Simulation summary

| Formula | Case | Functional | Remark | Defect-induced initial-state C 1s CLS of a single atom at 0.0 Å from the centre of the defect [eV] | Defect-induced initial-state C 1s CLS of a single atom at 1.7 Å from the centre of the defect [eV] | Initial-state ΔBE(Si 2p) due to the defect (avg. of 3 atoms, 1.9 Å from defect center) [eV] | Defect-induced initial-state O 1s CLS of a single atom at 3.2 Å from the centre of the defect [eV] | Initial-state ΔBE(C 1s) due to the defect (avg. of 5 atoms, 3.3 Å from defect center) [eV] | Defect-induced initial-state C 1s CLS of a single atom at 3.4 Å from the centre of the defect [eV] |
|---|---|---|---|---|---|---|---|---|---|
| SiO2/4H-SiC structure (polar faces) after nitridation | C dangling bond (backed by three Si, a C adatom over a second-layer C) (charge +1; at the interface at the Si face (0001) of 4H-SiC; nearest its centre are C at 0.0 Å, C at 1.7 Å and Si at 1.9 Å) in a stack | PBEsol on HSE06 geometries | atoms' shifts narrowly missed their lab check; one small model of the interface | 1.71 | 2.31 | 0.95 | 0.45 | 0.58 | 0.59 |